| compound | symmetry | theory | remark | result |
|---|---|---|---|---|
| Sr2Zn2BiSbF2 | P4mm | PET-MAD-S 1.6 (machine-learned potential) | doubtful: the cell is unstable against strain in DFT | compression modulus 48 GPa |
| Cs2TiF6 | P-3m1 | DFT (PBEsol) | - | calculated energy band gap 5.03 eV |
| CuNb | P4/mmm | BEEF-vdW | - | enthalpy of formation 0.10 eV per atom |
| CdPbSSe | P3m1 | TM | - | hole effective mass m_h* harmonically averaged over directions 0.803 m0 |